Computed values

Si(100)(2×1)-I, one I atop each dimer atom, etch step (*Si)2(*SiI)SiI + F(g) → (*Si)2SiIF + *SiI• (F• breaking the Si-Si dimer bond), 1.18 nm² slab cell by r2SCAN+rVV10 (remark: includes the strain of a crowded layer) -> length of the newly formed Si-F bond in the product 1.62 Å